W(110) (clean surface), reaction Hf(MeCp)2Me2 → C14H19Hf* + H* (by C-H scission; Hf(MeCp)2Me2 = dimethylbis(methylcyclopentadienyl)hafnium) at a full inhibitor layer of acetylacetone (enol) (bound by Hacac → C5H7O2* + ½ H2; 2.7 per nm²), 1.48 nm² cell, gas at 10 Pa by transition-state theory on rev-vdW-DF2//r²SCAN+rVV10 (remark: not checked against measurements; a product has no bond to the surface, and might desorb; assumes that the H is carried off; with estimated vibrations) -> lg(r_net / s⁻¹) per site, competing pathways excluded, T = 150 °C -18.1, lg(r_net / s⁻¹) per site, competing pathways excluded, T = 250 °C -15.3, lg(r_net / s⁻¹) per site, competing pathways excluded, T = 350 °C -13.3